We ran PET-OMat-S (machine-learned potential) on Cs3RbCl4 in Cmmm (Cmmm order with 42% unlike pairs) and found that its mean atomic volume is 36.0 Å^3/atom.